An O atom (neighbours Zn at 1.87 Å (which has 4 O), Zn at 2.01 Å (4 O), Zn at 2.07 Å (6 O), In at 2.14 Å (6 O); 2.59 Å from the defect) at interstitial H (charge 0; as H on metal; nearest metals Zn at 1.9 Å, In at 2.7 Å, Ga at 2.9 Å, Ga at 3.2 Å and In at 3.2 Å) in amorphous InGaZnO4 was studied in LAK on r²SCAN geometries (remark: a learned potential made the glass; the structure isn't a minimum in HSE06; this form is never the stable one in HSE06), where its contact hyperfine parameter for O-17 equals -18.0 MHz, its ¹⁷O hyperfine tensor eigenvalue closest to zero equals -9.5 MHz, its ¹⁷O hyperfine coupling Ayy (intermediate-magnitude principal value) equals -9.7 MHz and its oxygen-17 principal hyperfine parameter A of largest magnitude equals -34.7 MHz.